F-covered Ge(111), reaction H(g) + F* → HF(g) (abstraction by a radical) at a surface Ge atom, 1.25 nm² cell by HSE06-D3(BJ)//r2SCAN+rVV10 with a ωB97M-V cluster correction (remark: r2SCAN+rVV10 missed its lab check on barriers) → transition-state energy relative to the adsorbed state 0.52 eV, transition state energy with respect to the isolated reactants 0.53 eV, Ea,rev (from adsorbed products) 2.32 eV, energetic span of the reaction path, desorption included (largest rise from any state to a later one) 0.53 eV
diamond(001)-2×1 with the rest of the surface covered by H, reaction H(g) + Cl* → HCl(g) (abstraction by a radical) at a surface C atom, H bonded to a neighbouring C, A = 1.01 nm² per cell by HSE06-D3(BJ)//r2SCAN+rVV10 (remark: r2SCAN+rVV10 missed its lab check on barriers) → transition-state energy relative to the adsorbed state 0.20 eV, transition state energy with respect to the isolated reactants 0.18 eV, Ea,rev (from adsorbed products) 0.91 eV, energetic span of the reaction path, desorption included (largest rise from any state to a later one) 0.20 eV
Si(100)-(2×1), with one Br on each dimer atom, etch step (*Si)2SiBr2 + HCl(g) → (*Si)SiBr2Cl + *SiH (HCl breaking the Si-Si back bond; once the site has reacted with 1 Br2), 1.18 nm² cell by RPBE//r2SCAN+rVV10 (remark: r2SCAN+rVV10 missed its lab check on barriers; a barrierless path may exist; a lower path may exist; includes the strain of a crowded layer; one ligand starts as a bridge to another atom) → intrinsic activation barrier (referenced to the adsorbed reactants) 2.62 eV, barrier height relative to the separated reactants 2.64 eV, Ea,rev 1.61 eV
α-cristobalite SiO2(101) with 4.9 single silanols per nm², etch step (*O)3SiF + HCl(g) + NH3(g) → (*O)2SiClF + *OH + NH3(g) (HCl breaking the Si-O back bond, with NH3 as the proton's relay), 1.63 nm² cell by HSE06-D3(BJ)//r2SCAN+rVV10 with a ωB97M-V cluster correction (remark: r2SCAN+rVV10 missed its lab check on barriers; a higher saddle may lie on the way; a proton is already shared or passed in the adsorbed state; the saddle covers only a later part of the step) → intrinsic activation barrier (referenced to the adsorbed reactants) 2.17 eV
(0001) face of beta-Si3N4 bearing 6.0 chlorine atoms and 6.0 NH groups per square nanometer, etch step (*N)SiCl3 + HCl(g) → *NH + SiCl4(g) (HCl breaking the last Si-N back bond; once the site has reacted with 2 HCl), periodic slab with a lateral area of 1.50 nm² by HSE06-D3(BJ)//r2SCAN+rVV10 with a CCSD(T) cluster correction (remark: r2SCAN+rVV10 missed its lab check on barriers; includes the strain of a crowded layer) → intrinsic activation barrier (referenced to the adsorbed reactants) 1.52 eV, barrier height relative to the separated reactants 1.35 eV, Ea,rev (from adsorbed products) 2.73 eV, overall reaction barrier, taken as the greatest climb from any state to a later one on the energy profile including desorption 1.52 eV
hydroxylated α-Al2O3(0001) surface with 15.3 nm⁻² of bridging OH, reaction O-H* + Zr(OMe)4 → O-Zr(OMe)3* + MeOH (first ligand exchange), periodic cell with a 1.37 nm² cross section by HSE06-D3(BJ)//r2SCAN+rVV10 (remark: r2SCAN+rVV10 missed its lab check on barriers) → transition-state energy above the adsorbed reactants 0.33 eV, ETS relative to the separated reactants -1.70 eV, activation barrier for the reverse reaction, starting from the adsorbed products 0.63 eV, overall barrier for reaction and desorption, taken as the largest uphill energy difference from any earlier to any later state 0.69 eV
clean GaN(10-10) but for one Sc atom in the closest like top site not directly bonded to the site, reaction NH3(g) + CH3* → NH2* + CH4(g) (exchange with a surface group; the molecule's H atom bonds to the surface group's C atom, and the rest of the molecule stays on the surface) at a surface Ga atom, H bonded to a neighbouring N, A = 1.32 nm² per cell by RPBE//r2SCAN+rVV10 (remark: not checked against measurements; the barrier may be largely the molecule's release from another site) → transition-state energy relative to the adsorbed state 1.55 eV, transition state energy with respect to the isolated reactants 0.61 eV, Ea,rev (from adsorbed products) 1.60 eV
otherwise H-passivated Ge(001)-2×1 surface, reaction Cl* + H* → HCl(g) (recombinative desorption) at neighbouring atoms of two dimers in one row (Ge-Cl and Si-H), 2.56 nm² slab cell by HSE06-D3(BJ)//r2SCAN+rVV10 (remark: r2SCAN+rVV10 missed its lab check on barriers; no saddle was found) → activation energy barrier (Ea) 2.67 eV